{"formula": "monoclinic O7 Rb2 U2(100) slab", "sg": "P21/c", "case": "terminated by Rb over O", "xc": "DFT-r2SCAN", "mean tensile surface stress (τ11 + τ22)/2 [N/m]": 0.6}
{"formula": "orthorhombic B6 Er2 Re1(041) slab", "sg": "Pbam", "case": "terminated by B over 2 B", "xc": "DFT-r2SCAN", "mean tensile surface stress (τ11 + τ22)/2 [N/m]": 2.6}
{"formula": "triclinic RbCON4H(001) slab", "sg": "P-1", "case": "terminated by O over C", "xc": "DFT-r2SCAN", "mean tensile surface stress (τ11 + τ22)/2 [N/m]": 0.0}
{"formula": "kagome CoSn(0001) slab", "case": "terminated by half a layer of Sn over Co3Sn", "xc": "DFT-r2SCAN", "mean tensile surface stress (τ11 + τ22)/2 [N/m]": 1.9}
{"formula": "rhombohedral Ru3 Ta1(10-11) slab", "sg": "R-3m", "case": "terminated by half a layer of Ru over 2 Ru and TaRu", "xc": "DFT-r2SCAN", "mean tensile surface stress (τ11 + τ22)/2 [N/m]": 3.0}
{"formula": "orthorhombic Al1 Gd1(100) slab", "sg": "Pbcm", "case": "terminated by Gd over Al", "xc": "DFT-r2SCAN", "mean tensile surface stress (τ11 + τ22)/2 [N/m]": 0.9}
{"formula": "triclinic perovskite BiNiO3(112) slab", "case": "terminated by O over O and 2 O", "xc": "r2SCAN+U", "mean tensile surface stress (τ11 + τ22)/2 [N/m]": 1.1}
{"formula": "tetragonal Mg5 Zn1(100) slab", "sg": "P4/mmm", "case": "terminated by half a layer of Mg2Zn over 3 Mg", "xc": "DFT-r2SCAN", "mean tensile surface stress (τ11 + τ22)/2 [N/m]": 0.7}